First-principles data

Ag2GeO3 in P2_12_12_1, (011) surface plane, terminated by Ag over a half layer of Ag and O
functional: DFT (r2SCAN)
outer atoms move out from slab middle (Ag): -0.61 Å

chalcopyrite GaAlAs2, point defect V_Al
functional: r2SCAN with HSE06 band edges
remark: further charges may be stable
unpaired electrons (charge +1): 0.00
unpaired electrons (charge -1): 2
unpaired electrons (charge -2): 1
unpaired electrons (charge -3): 0.00

alpha-Al2O3 in R-3c, V_Al–Zn_Al pair
functional: PBE0
remark: Zn_Al–v_Al(0) can rearrange into a lower defect; Zn_Al–v_Al can rearrange into a lower defect
transition level above valence band (0/-1): 1.82 eV

L21 Fe2TiSi, point defect N_Si, defect formation energy minimized over growth conditions
functional: r2SCAN with HSE06 band edges
formation energy with Fermi level at valence band top (charge -1): 7.67 eV